transition-state theory on rev-vdW-DF2//r²SCAN+rVV10 gives the reaction SiH2* → Si* + H2(g) (elimination from an adsorbed fragment; the group's H leaves with one of its own H atoms) bridging neighbouring atoms of two dimers in one row (Si and Si) on otherwise H-covered Si(001)-2×1 (2.36 nm² cell) (remark: not checked against measurements) a base-10 logarithm of the barrier-crossing rate constant in s⁻¹ at 400 °C of 0.3, a base-10 logarithm of the barrier-crossing rate constant in s⁻¹ at 600 °C of 3.3, a base-10 logarithm of the barrier-crossing rate constant in s⁻¹ at 800 °C of 5.3 and a base-10 logarithm of the barrier-crossing rate constant in s⁻¹ at 1000 °C of 6.6.
transition-state theory on rev-vdW-DF2//r²SCAN+rVV10 (no better than guessing on published processes) gives the initial uptake of bis(ethylcyclopentadienyl)ruthenium after the inhibitor N,N-dimethylaniline (100 Pa; a layer with a one-molecule gap in each cell wherever it stays) on adsorbate-free Ru(0001) against model SiOCH (methylated a-SiO2, 2.8 Si-bound CH3 and 1.4 OH per square nanometre) (gas-phase precursor at a pressure of 10 Pa) (remark: this method missed its lab check on sticking probabilities; first steps on ideal surfaces, not a film's selectivity; one patch of a glass that a learned potential made; the limits are for a further step that takes 1 s or no time; the slab may have a lower form; this approach missed its lab check on selectivity; uptake on Ru(0001) is rough; uptake on SiOCH may be too high) a lower bound on log10(r_uptake on Ru(0001) / r_uptake on SiOCH) at 150 °C of 19.1 and an upper limit of log10 of the uptake rate on Ru(0001) over that on SiOCH at 150 °C of 22.0.
r²SCAN+rVV10 gives the reaction PH3(g) → PH2* + H* (dissociative adsorption) at the two atoms of one dimer (bare Ge and bare Ge) on 2×1-reconstructed Ge(001), otherwise Cl-terminated (surface cell area 2.56 nm²) (remark: not checked against measurements) an E_ads before reaction (negative = bound) of -1.50 eV and a ΔE_rxn from the separated reactants to the product of -1.77 eV.
transition-state theory on r²SCAN+rVV10 predicts that the reaction [C6H6N]* + Mo(CO)6 → [C6H6N]Mo(CO)5* + CO at a full inhibitor layer of aniline (bound by aniline + OH* → C6H6N* + H2O; 4.5 per nm²), less one molecule per cell, on a-Al2O3 with an OH site density of 7.2 sites/nm² (1.11 nm² supercell, gas pressure 10 Pa) (remark: not checked against measurements; one patch of a glass that a learned potential made; the slab has a lower form; with estimated vibrations) has an Arrhenius Ea of the reaction from the adsorbed state at 250 °C of 1.70 eV, a log10 A (s⁻¹), reaction from the adsorbed state, 250 °C of 12.3, a log10 of the surface reaction rate constant relative to the adsorbed state, k in s⁻¹, T = 250 °C of -4.1, a log10 of the reverse rate constant in s⁻¹ at 250 °C of 6.1 and a log10 of the reactive sticking coefficient at 250 °C of -17.0.
optB88-vdW//rev-vdW-DF2 gives the reaction CH2C(CH2)NCCH2* → CH2C(CH2)N* + CH2C* on Al-terminated θ-CuAl2(001) (remark: the same calculation in rev-vdW-DF2 missed its lab check; the surface itself rearranges) an Ea from the adsorbed reactant of 1.08 eV.
a mean-field microkinetic model on optB88-vdW//rev-vdW-DF2 (worse than guessing on published processes) gives thermal ALD of Ru on Ru(0001) from Ru(cod)(CO)3, then O3, then H2 (doses: 10 Pa for 2 s then 100 Pa for 10 s then 100 Pa for 10 s, with 5 s purges, cod: 1,5-cyclooctadiene) (remark: this model missed its lab check; the model has no sink for the precursor's carbon, so any that stays limits growth; no growth of Ru, with solid C favoured; that may be false, as this functional puts deposition too far uphill) a net areal density of Ru atoms added per cycle at 200 °C of 0.00 atoms/nm² and a net areal density of Ru atoms added per cycle at 300 °C of 0.00 atoms/nm².
LAK on r²SCAN geometries gives a Ga atom (bonded to 4 O; 3.60 Å from the defect) at an O vacancy holding one H (charge +1; as H on metal; the missing O was bonded to 1 In, 1 Ga and 2 Zn; nearest metals Zn at 1.9 Å, Zn at 1.9 Å, In at 2.3 Å, Ga at 2.9 Å and Ga at 3.6 Å) in amorphous In-Ga-Zn oxide (In:Ga:Zn = 1:1:2) (remark: such values missed their lab check; a learned potential made the glass) a NQCC C_Q for Ga-71 of -18.0 MHz.
r²SCAN+rVV10//rev-vdW-DF2 predicts that the reaction SiI2(CH3)2* → SiI2CH3* + CH3* on Mo(110) (remark: the same calculation in rev-vdW-DF2 missed its lab check; the path may rise further; it probably has a faster way to split; only an estimate, as no saddle converged; further bonds break past the saddle) has an Ea from the adsorbed reactant of 0.36 eV and an ETS − E(gas-phase reactant) of -1.25 eV.
HSE06 ΔSCF on r²SCAN+rVV10 geometries predicts that a surface Hf atom (bonded to 6 O, and to F of the adsorbate; 3.0 Å below the adsorbate-free surface's top heavy atom) beside reacted HF (split into F (on Hf) and H (on O)) on HfO2 (amorphous, 6.7 surface OH per nm²) (adsorption density 0.84 nm⁻²) (remark: its lab check passed, but had no case like this; one small patch, and a learned potential made the glass; its calibration, in a metal, may not carry over; other products may be lower; less sure for a transition metal in a compound) has a Hf 4f7/2 core ionization energy (relative to the vacuum level of the surface with no adsorbate, calibrated using one experimental peak) of 21.14 eV.
rev-vdW-DF2 gives the SiBr3CH3 adsorbate on a Si/Ti-terminated (131) slab of C54-type TiSi2 (bulk axes a < b < c) a change in zero-point energy upon adsorption of 0 eV, a Bader net charge Q_ads of -0.11 e, a Δφ on adsorption at 1.11 nm² per adsorbate of -0.59 eV and a largest harmonic frequency of the adsorbed species of 3033 cm⁻¹.
PBEsol ΔSCF on r²SCAN geometries predicts that the Sn_In–Zn_Ga complex in InGaZnO4 (space group P2/m) (Ga and Zn ordered in rows, charge 0, on the In site with 6 O at 2.17 to 2.23 Å, atom: Zn with 5 O at 1.97 to 2.29 Å, part of the defect) (remark: such values missed their lab check, which had only other elements) has a Zn 2p binding energy shift with respect to the pristine bulk of -0.24 eV.
RPBE//rev-vdW-DF2 predicts that dissociation of adsorbed CH3CH2NHCH3 into adsorbed CH3CHNHCH3 and an adsorbed H atom on Ni-terminated δ-Ni2Si(100) (axes b < a < c) has an Ea from the adsorbed reactant of 1.19 eV and an ETS − E(gas-phase reactant) of 0.58 eV.
DD-PBE0 on r²SCAN geometries gives an excess Ru atom in non-crystalline MgSiO3 (midgap Fermi level) (remark: not checked against measurements; a learned potential made the glass) a most stable charge state of 1 e.
DFT (r2SCAN) predicts that Li_i in α-quartz SiO2 (space group P3221) has a QTAIM charge of the Li atom with the defect in the +1 charge state of 0.90 e.
RPBE//rev-vdW-DF2 predicts that the decomposition of chemisorbed or physisorbed CNH to surface-bound CN and H on Al/Sc-terminated Al3Sc(111) (remark: not checked against measurements; the surface itself rearranges) has a ΔE_rxn (species adsorbed separately) of -0.36 eV.
PBEsol on r²SCAN geometries gives Al_Nb in NbN (space group P-6m2) (chemical-potential range limited by precipitation of the pure elements or by vacancies forming spontaneously, without other compounds as competing phases) (remark: not checked against measurements) a defect formation energy of dissolved Al, Nb-rich chemical potentials, bulk Al reference of 2.47 eV and a defect formation energy of dissolved Al, N-rich chemical potentials, bulk Al reference of -0.19 eV.